## La2OBr3 (space group C2/m)
r2SCAN+rVV10 results
Br 4p orbital occupancy per atom: 5.3
bromine 4p band centre (filled states only, valence band top at zero): -4.54 eV

## Fe2LuO4 (space group P1)
r2SCAN+U results
mean net atomic charge of Lu from Bader analysis: 2.21 e
mean net atomic charge of Fe from Bader analysis: 1.65 e
mean net atomic charge of O from Bader analysis: -1.38 e

## Ag6Pd2Mg (space group C2/m)
DFT-r2SCAN results
volume: 17 Å^3/atom

## Pd5La (space group P6/mmm)
DFT-r2SCAN results
G-modulus: 46.4 GPa
modulus of elasticity in tension: 125 GPa
Poisson's ratio ν: 0.35
mass density: 10.1 g/cm^3
B: 140 GPa
elastic anisotropy (universal index): 0.05

## Bi2ZnPt7P2 (space group I4/mmm)
DFT-r2SCAN results
real permittivity ε′ at 633 nm: -10
imaginary part of the dielectric function at 633 nm: 31

## Ga4Pt3IrCa2 (space group P-4m2)
DFT-r2SCAN results
bulk modulus K: 122 GPa

## AuY4S3 (space group Cmmm)
DFT-r2SCAN results
bare Drude plasma energy: 3.27 eV
lowest bare plasma energy over all polarisations: 2.91 eV
energy of the lowest plasmon mode: 12.89 eV
−Re(ε)/Im(ε) at a wavelength of 633 nm: 0.12
solar absorptance αs (opaque): 49 %
VLT (10 nm film): 44 %

## Cu2MgNd2 (space group P4/mbm)
DFT-r2SCAN results
real permittivity ε′ at 633 nm: -5.9
imaginary part of the dielectric function at 633 nm: 14